First-principles data

Task: estimate the HISS result for a Ni-on-Ga substitution in hexagonal GaN (net spin 3 μB at charge 0 and 2 μB at charge -1).
Answer: offset ΔQ of the potential energy curve minima for charge states 0 and -1 1.04 amu^½ Å and max. atomic displacement, 0/-1 0.13 angstrom

Task: estimate the DFT-r2SCAN result for a Pt-on-Ga substitution in monoclinic InGaZnO<sub>4</sub> in No. 10 (with its cations ordered, net spin 0 μB at charge +1 and 1 μB at charge 0).
Answer: offset ΔQ of the potential energy curve minima for charge states +1 and 0 2.39 amu^½ Å and max. atomic displacement, +1/0 0.20 angstrom

Q: What does DFT-HSE06 give for an Os-on-Al substitution in α-Al<sub>2</sub>O<sub>3</sub> (net spin 2 μB at charge +3 and 3 μB at charge +2)?
A: The offset ΔQ of the potential energy curve minima for charge states +3 and +2 is 1.10 amu^½ Å and the max. atomic displacement, +3/+2 is 0.11 angstrom.

Task: estimate the HISS result for a S-on-O substitution adjacent to an O vacancy in α-quartz SiO<sub>2</sub> in No. 154 (net spin 1 μB at charge -1 and 0 μB at charge -2, in a metastable form at charge -2) (remark: the same atoms are lower as another defect).
Answer: offset ΔQ of the potential energy curve minima for charge states -1 and -2 4.67 amu^½ Å and max. atomic displacement, -1/-2 0.58 angstrom

Q: What does DD-r2SCAN give for an Ag-on-Ga substitution in β-Ga<sub>2</sub>O<sub>3</sub> in No. 12 (on the Ga site with 6 O neighbours at a mean 2.00 Å, net spin 0 μB at charge +2 and 1 μB at charge +1)?
A: The offset ΔQ of the potential energy curve minima for charge states +2 and +1 is 2.04 amu^½ Å and the max. atomic displacement, +2/+1 is 0.22 angstrom.

Q: What does DFT-HSE06 give for Se on N's site in β-Si3N4 in P63/m (on the N site with 3 Si neighbours at a mean 1.74 Å, net spin 0 μB at charge +1 and 1 μB at charge 0, in a metastable form at charge 0) (remark: one charge is never the lowest (negative U))?
A: The offset ΔQ of the potential energy curve minima for charge states +1 and 0 is 2.06 amu^½ Å and the max. atomic displacement, +1/0 is 0.21 angstrom.

Q: What does HISS give for a N-on-O substitution adjacent to an interstitial H atom in monoclinic HfO<sub>2</sub> (on the O site with 3 Hf neighbours at a mean 2.08 Å, net spin 0 μB at charge +2 and 1 μB at charge +1) (remark: one charge is never the lowest (negative U))?
A: The offset ΔQ of the potential energy curve minima for charge states +2 and +1 is 4.72 amu^½ Å and the max. atomic displacement, +2/+1 is 0.61 angstrom.

Q: What does DD-r2SCAN give for interstitial N in 4H-SiC in P63mc (net spin 1 μB at charge +2 and 0 μB at charge +1)?
A: The offset ΔQ of the potential energy curve minima for charge states +2 and +1 is 0.89 amu^½ Å and the max. atomic displacement, +2/+1 is 0.08 angstrom.

Q: What does DFT-HSE06 give for a Ga vacancy in CuAu-I ordered InGaAs<sub>2</sub> in No. 115 (net spin 1 μB at charge -2 and 0 μB at charge -3)?
A: The offset ΔQ of the potential energy curve minima for charge states -2 and -3 is 4.05 amu^½ Å and the max. atomic displacement, -2/-3 is 0.28 angstrom.

Task: estimate the DFT-HSE06 result for a substitutional S dopant adjacent to an interstitial Ni atom in diamond cubic Si in No. 227 (net spin 1 μB at charge +1 and 0 μB at charge 0, in a metastable form at charge +1) (remark: it has rearranged away from the named sites).
Answer: offset ΔQ of the potential energy curve minima for charge states +1 and 0 2.77 amu^½ Å and max. atomic displacement, +1/0 0.26 angstrom

Task: estimate the DFT-r2SCAN result for a Hg-on-Zr substitution in monoclinic ZrO<sub>2</sub> (net spin 0 μB at charge 0 and 1 μB at charge -1, in a metastable form at charge 0) (remark: one charge is never the lowest (negative U)).
Answer: offset ΔQ of the potential energy curve minima for charge states 0 and -1 2.72 amu^½ Å and max. atomic displacement, 0/-1 0.19 angstrom